We ran rev-vdW-DF2//r²SCAN+rVV10 on the reaction O-H* + GaMe3 → O-GaMe2* + CH4 (GaMe3 = trimethylgallium) at a full inhibitor layer of butanethiol (bound by BuSH + OH* → C4H9S* + H2O; 3.3 per nm²) on amorphous HfO₂ with 6.7×10¹⁴ OH/cm² (1.19 nm² cell) (remark: not checked against measurements; one patch of a glass that a learned potential made) and found that its saddle-point energy relative to the isolated reactants is 0.35 eV, its ETS − EIS, with the adsorbed state as initial state (IS) is 1.18 eV, its ΔETS = ETS(with inhibitor) − ETS(without inhibitor), best site on each surface is 0.78 eV, its final-state energy with products adsorbed, relative to reactants at infinite separation is -0.86 eV and its reaction energy from the separated reactants to the separated products is -0.66 eV.
When HfCl4 adsorbed on a full inhibitor layer of (dimethylamino)dimethyl(3,3,3-trifluoropropyl)silane (bound by SiMe2(C2H4CF3)(NMe2) → SiC6H13NF3* + CH3*; 1.3 per nm²) on bare W(110) (1.48 nm² cell) is calculated with r²SCAN+rVV10 (remark: the inhibitors move aside, over an unknown barrier), the shortest adsorbate–surface Cl–W distance (Cl of the adsorbate, W of the surface) is 2.57 angstrom, the shortest adsorbate–surface Hf–W distance (Hf of the adsorbate, W of the surface) is 2.82 angstrom, the height of the precursor Hf atom above the topmost heavy atom of the undisturbed layer is -4.5 angstrom and the total Bader charge of the adsorbed molecule is -0.65 e.
When the reaction Ru(EtCp)2 → C14H17Ru* + H* (by C-H scission; Ru(EtCp)2 = bis(ethylcyclopentadienyl)ruthenium) at a full inhibitor layer of benzenethiol (bound by PhSH → C6H5S* + ½ H2; 1.9 per nm²), less one molecule per cell, on bare Ru(0001) (1.57 nm² cell, gas at 10 Pa) is calculated with transition-state theory on rev-vdW-DF2//r²SCAN+rVV10 (remark: not checked against measurements; an unconfirmed saddle; assumes that the H is carried off; the inhibitors move aside, over an unknown barrier; with estimated vibrations), the log10(r_net / s⁻¹) per site at 150 °C, competing reactions neglected is 4.2, the log10(r_net / s⁻¹) per site at 250 °C, competing reactions neglected is 4.1 and the log10(r_net / s⁻¹) per site at 350 °C, competing reactions neglected is 4.1.
When the reaction O-H* + Ru(acac)2(CO)2 → O-Ru(acac)(CO)2* + Hacac (Ru(acac)2(CO)2 = bis(acetylacetonato)dicarbonylruthenium) on TiN(111), with a full layer of O in the places of the next N, and H on one O in three (1.62 nm² cell, gas at 10 Pa) is calculated with transition-state theory on r²SCAN+rVV10 (remark: this method missed its lab check on sticking probabilities; from a constrained structure, not a true saddle; its electronic state is in doubt; with estimated vibrations), the log10(r_net / s⁻¹) per site at 150 °C, competing reactions neglected is -3.6, the log10(r_net / s⁻¹) per site at 250 °C, competing reactions neglected is -4.2, the log10(r_net / s⁻¹) per site at 350 °C, competing reactions neglected is -4.5 and the log10(r_net / s⁻¹) per site at 450 °C, competing reactions neglected is -4.8.
When the reaction C8H17S* + H2 → OctSH + H* at a full inhibitor layer of 1-octanethiol (bound by OctSH → C8H17S* + ½ H2; 6.1 per nm²) on bare Cu(111) (1.48 nm² cell) is calculated with rev-vdW-DF2//r²SCAN+rVV10 (remark: r2SCAN+rVV10 missed its lab check on layers' densities and losses), the final-state energy with products adsorbed, relative to reactants at infinite separation is 0.75 eV, the reaction energy from the separated reactants to the separated products is 2.11 eV, the overall energy change from isolated reactants to isolated products (with annealing of the surface) is 1.88 eV and the reaction energy for desorption of the gaseous product is 1.36 eV.
When bis(cyclopentadienyl)nickel adsorbed on amorphous SiO₂ with 4.1×10¹⁴ OH/cm² (1.45 nm² cell, gas at 10 Pa) is calculated with transition-state theory on r²SCAN+rVV10 (remark: not checked against measurements; one patch of a glass that a learned potential made; the slab has a lower form), the log10 θ_mol,eq (fractional, non-reactive) at 250 °C is -5.0.